## SrVSbO6 in Cm, monoclinic
WC results
remark: doubtful: it includes the strain energy of another functional's geometry
formation energy referenced to the C2/m phases of SrV2O6 and SrSb2O6: 27.95 meV per atom